Q: What does r2SCAN on HSE06 geometries give for N on O's site next to N on O's site in HfO2 (space group Pca21) (charge +1, spin 1/2, on the O site with 3 Hf at a mean 2.10 Å and the O site with 3 Hf at a mean 2.10 Å, about C1 symmetry, nucleus: O with 4 Hf at 2.14 to 2.25 Å, 3.0 Å from the atom with the most spin) (remark: the electron may be partly the host's own)?
A: The quadrupolar coupling constant χ of oxygen-17 is -1.23 MHz and the local spin population from Voronoi analysis is 0.009 electrons.

Task: estimate the ωB97M-V//ωB97X-D3(BJ) result for the vapor-phase ligand metathesis of GeH4 with SiCl4 giving GeH3Cl and SiHCl3 (remark: not checked against measurements).
Answer: ΔH_rxn at 298 K 22.6 kJ/mol, ΔG of reaction at 100 °C and 1 bar 11.6 kJ/mol, ΔG of reaction at 200 °C and 1 bar 8.6 kJ/mol, ΔG of reaction at 300 °C and 1 bar 5.7 kJ/mol and ΔG of reaction at 400 °C and 1 bar 2.8 kJ/mol

Task: estimate the r2SCAN+rVV10 result for wurtzite AlN co-doped with Mg (37.5% of cation sites) and W (12.5% of cation sites) (no applied stress, one quasirandom Al24Mg18W6N48 supercell, single-domain homogeneous reversal by way of the h-BN-type structure) (remark: not checked against measurements; an electronic state is unsure; a structure wasn't relaxed in its final electronic state; a structure has almost no gap, so the k-mesh may be too coarse; sensitive to the k-mesh or electronic state).
Answer: polarization switching barrier 41.9 meV per formula unit and end-point energy difference of the switching path (final minus initial) at fixed dopant arrangement 29.0 meV per formula unit

Q: What does r2SCAN meta-GGA give for Zn on Al's site in rhombohedral LaAlO3 (space group R-3c) (in its lowest form at each charge) (remark: rough, as the host's stress is far from linear; not checked against measurements)?
A: The relaxation volume for q = +1, E_F at the VBM is 6.0 Å^3 and the defect relaxation volume in charge state +1 at E_F = E_CBM is 5.1 Å^3.

Task: estimate the r2SCAN meta-GGA result for an In atom (with a share of the trapped electrons; neighbours O at 2.12, 2.17, 2.27 and 2.31 Å; nearest metal Zn at 2.85 Å; 1.68 Å from the defect) at an O vacancy (charge 0; the missing O was bonded to 1 In and 3 Zn; nearest metals In at 1.7 Å, Zn at 1.8 Å, Zn at 2.1 Å, Zn at 2.5 Å and In at 3.3 Å) in amorphous In-Zn oxide (In:Zn = 1:3) (remark: such values missed their lab check, which had only other elements; a learned potential made the glass; it may ionize in a larger cell; the sign means little, as η is near 1).
Answer: ¹¹⁵In nuclear quadrupole coupling constant (C_Q) -219 MHz and EFG asymmetry parameter η 0.94

Task: estimate the HSE06 ΔSCF on r2SCAN geometries result for an O atom (neighbours Ga at 1.78 Å (which has 4 O), Ga at 1.83 Å (6 O); 3.28 Å from the defect) at an O vacancy holding one H (charge +1; as H on metal; the missing O was bonded to 3 Ga; nearest metals Ga at 1.6 Å, Ga at 1.9 Å, Ga at 3.0 Å, Ga at 3.2 Å and Ga at 3.6 Å) in amorphous Ga-Zn oxide (Ga:Zn = 5:1) (remark: not checked against measurements; a learned potential made the glass; includes a lasting rearrangement of the glass; without the cell's charged background, about 0.2 eV higher per unit of positive charge).
Answer: O 1s core-level binding energy shift relative to the O average in the defect-free film -1.29 eV

Task: estimate the DFT (PBEsol) result for polar orthorhombic (Pca21) Hf0.5Zr0.5O2 with Mg on 6.25% of the cation sites and compensating vacancies on 3.12% of the O sites (clamped to the polar phase's (001) plane at -2% biaxial strain, in its own lowest orientation, one quasi-random Hf15Zr15Mg2O62 cell) (remark: not checked against measurements).
Answer: shortest lattice parameter of the pseudocubic cell 4.939 Å, pseudocubic lattice parameter b_pc, with a_pc ≤ b_pc ≤ c_pc 5.110 Å and longest edge of the pseudocubic cell 5.247 Å

Q: What does r2SCAN meta-GGA give for AlN with dual cation substitution by Zn (8.33%) and Ti (8.33%) in the layered-hexagonal (h-BN-type) phase, layers held planar (epitaxial constraint: wurtzite-phase (0001), biaxial strain -3%, single quasirandom configuration, Al40Zn4Ti4N48) (remark: not checked against measurements)?
A: The lattice parameter a is 3.047 Å and the c-axis length is 4.697 Å.

Q: What does r2SCAN on r2SCAN+rVV10 geometries give for one Ne atom in glassy MgAl2O4 (remark: not checked against measurements; a learned potential made the glass)?
A: The gas permeation barrier, taken as the maximum insertion energy along the easiest path through the glass with respect to the free gas (median of 5 supercells) is 2.53 eV and the 5-cell median of the bottleneck energy on the easiest diffusion path through the glass, relative to the most stable site is 2.13 eV.

Task: estimate the HISS result for near-interface V_O, amorphous SiO2 on 1L MoS2 (4.5 Å into the amorphous SiO2 from interface 1, total charge 0, reaction: Si-Si + H2O → Si-OH + H-Si) (remark: one path at one site in one model; may include a change elsewhere in the stack; the products have a lower arrangement; not checked against measurements).
Answer: ΔE_FS vs. neutral site + H2O(g) -1.07 eV

Q: What does r2SCAN with half a core hole give for an O atom (neighbours Zn at 1.92 Å (which has 4 O), Zn at 1.99 Å (4 O), Zn at 2.06 Å (4 O), In at 2.28 Å (6 O)) in non-crystalline In-Zn oxide of metal composition In:Zn = 1:2 (melt-quench model no. 5, without defects, 1 eV smearing, energy calibration from the experimental ZnO peak position) (remark: such values missed their lab check; a learned potential made the glass)?
A: The O K-edge absorption threshold (taken at a cross-section of 0.25 Mb) is 531.74 eV, the center of gravity of the O K-edge absorption from 528 to 548 eV is 538.49 eV, the O K-edge XANES peak energy (peak 1 of 4) is 534.6 eV, the energy of the 2nd of 4 peaks in the O K-edge XANES is 536.4 eV, the O K-edge absorption peak energy (3rd of 4 peaks) is 538.0 eV and the energy of the 4th of 4 peaks in the oxygen K-edge X-ray absorption spectrum is 545.3 eV.

Task: estimate the RPBE on rescaled r2SCAN geometries result for B bound to the C vacancy in Ti2CN (space group I41/amd, #141) (B neighboring 6 Ti, incl. C vacancy formation, μ_B from B2H6 with H2 as product, μ_C from pure C) (remark: not checked against measurements).
Answer: energy of solution ΔE_sol (ZPE not included) 1.02 eV and E_sol incl. r2SCAN ZPE 0.71 eV

Q: What does r2SCAN+rVV10 give for wurtzite GaN co-doped with Mg (8.33% of cation sites) and Hf (8.33% of cation sites) ((0001) film, +2% biaxial strain, Ga40Mg4Hf4N48 SQS cell, homogeneous polarization switching via the h-BN-like structure) (remark: this method missed its lab check; real films switch at far lower fields)?
A: The E_c,int from the path's maximum slope, forward direction is 28.3 MV/cm and the intrinsic coercive field from the maximum slope of the switching path, backward is 28.0 MV/cm.

Q: What does HSE06 hybrid DFT give for Be on Ga's site next to Mg on Ga's site in wurtzite GaN (space group P63mc) (net spin 1 μB at charge -1 and 0 μB at charge -2) (remark: the pair isn't bound at some charges)?
A: The (2-/1-) level relative to the valence band maximum is 0.93 eV and the (2-/1-) level's depth below the conduction band minimum is 2.28 eV.

Q: What does DD-PBE0 on r2SCAN geometries give for an additional tungsten atom in the amorphous GeS2 matrix (energetically preferred site of each cell, arithmetic mean over cells) (remark: not checked against measurements; a learned potential made the glass; the guest binds to a flaw of the glass in some cells; charge or spin leaves the guest in some cells; an electronic state is unsure)?
A: The (0/1+) level relative to the valence band maximum is 0.77 eV.

Q: What does rev-vdW-DF2 give for the band of the Si-O stretch of OH bonded to Si (mixed with the motion of the slab's own bonds; the lower in wavenumber of 2 such; 4 modes per cell) at the reacting site before the step O-H* + SiMe3(NMe2) → O-SiMe2(NMe2)* + CH4 on amorphous SiO2 with 4.1 OH per nm² (1.5 nm² cell) (remark: such values missed their lab check in r2SCAN+rVV10; one small patch, and a learned potential made the glass)?
A: The harmonic vibrational frequency (intensity-weighted average) is 935 cm^-1.

Q: What does r2SCAN meta-GGA give for an ordered alloy formed by replacing 1 out of every 8 N atoms with S in TiN (space group Fm-3m, #225) (neutral Ti8N7S cell of symmetry Fm-3m, in tension along [100], other stresses relaxed)?
A: The dilatation at 1% applied strain in tension is 0.7 %, the dilatation at 2.5% applied strain in tension is 1.7 %, the dilatation at 5% applied strain in tension is 3.4 %, the dilatation at 7.5% applied strain in tension is 5.2 %, the dilatation at 10% applied strain in tension is 6.8 % and the dilatation at 12.5% applied strain in tension is 8.4 %.

Task: estimate the RPBE-D3(0) on r2SCAN+rVV10 geometries result for an isolated Si atom on free-standing pristine single-layer 1H-WS2 (remark: r2SCAN+rVV10 missed the one such barrier measured; bonds of the sheet break open; the atom probably desorbs more easily than it passes; assumes that the spin changes freely; partly strain, at r2SCAN+rVV10's lattice constant).
Answer: penetration barrier through the sheet from the landing site 3.52 eV

Q: What does RPBE on rescaled r2SCAN geometries give for a suspended (001)-oriented film, 2.98 nm in thickness, of TiSi2 (space group Fddd, #70) (14-atomic-layer slab with an ordered overlayer of 5.1 F atoms per nm² adsorbed on its upper surface, axes chosen so that a < b < c) (remark: not checked against measurements)?
A: The surface binding energy per adsorbed F atom with respect to ½ F2 (negative if favourable, not ZPE-corrected) is -4.26 eV.

Q: What does PBEsol on HSE06 geometries give for the model's 2 Hf atoms bonded to six O and one N in the amorphous HfO2 in a stack of HfO2 on Si(001) with a nitrided SiO2 interfacial layer (remark: atoms' shifts narrowly missed their lab check; one small model of the interface; the frozen core made Hf's shifts 21% too large in test molecules)?
A: The mean Hf 4f chemical shift (initial state) from the average binding energy in the bulk-like region of the amorphous HfO2 is 0.35 eV, the lowest initial-state shift ΔE_B of the Hf 4f level relative to its mean in the interior of the amorphous HfO2 is 0.28 eV and the maximum initial-state Hf 4f binding energy minus the corresponding average inside the amorphous HfO2 is 0.41 eV.

Q: What does HSE06 hybrid DFT give for oxygen interstitial near the heterointerface of an amorphous HfO2 film on amorphous InGaZnO4 (6.9 Å from interface 2 inside amorphous InGaZnO4, coordinated by 1 In + 1 O + 1 Zn in the 0 charge state and by 1 Ga + 3 Zn in the -2 state) (remark: one site in one model; a metastable level; the glass itself may hold the carrier; includes a wider rearrangement of the stack; this method missed its lab check)?
A: The thermodynamic charge-state transition energy (0/-1) measured from the valence band top of amorphous InGaZnO4 is 2.39 eV, the conduction band minimum of amorphous InGaZnO4 minus the (0/-1) charge transition level is 0.23 eV, the thermodynamic charge-state transition energy (0/-1) measured from the valence band top of amorphous HfO2 is 1.83 eV and the conduction band minimum of amorphous HfO2 minus the (0/-1) charge transition level is 3.72 eV.

Q: What does r2SCAN ΔSCF give for Ca_Ga-Be_Ga in monoclinic Ga2O3 (charge 0, on the Ga site with 4 O at 1.84 to 1.87 Å and the Ga site with 6 O at 1.94 to 2.08 Å, atom: O with 1 O at 1.51 Å, 1 Be at 1.72 Å, 1 Ga at 2.16 Å and 1 Ca at 2.40 Å, 1.7 Å from the defect) (remark: such values missed their lab check)?
A: The initial-state contribution to the O 1s core-level shift relative to the same site in the perfect crystal is 2.01 eV.

Task: estimate the ωB97M-V/SMD//B3LYP-D4 result for the aqueous cleavage of the Si-Si bond of SiHF2-SiH3 (a cluster model of silicon) by NH2O⁻ (3 further explicit waters, etchant at 1 mol/L, an alternative to the lowest path found, associative path) (remark: this method missed its lab check; rough, as a constrained structure stands in for a saddle).
Answer: Gibbs free energy barrier at 25 °C (largest rise from the reactants or any preceding minimum) 45.4 kJ/mol

Q: What does RPBE//r2SCAN+rVV10 give for the reaction Co(HCOO)* + Cl* → CoCl(HCOO)(g) at the added Co atom (originally bonded to 4 Cl) on CoCl2(10-14) carrying one additional CoCl2 formula unit (1.49 nm² slab cell) (remark: not checked against measurements; its electronic state is in doubt)?
A: The desorption energy (E_des) of the etch product is 0.63 eV.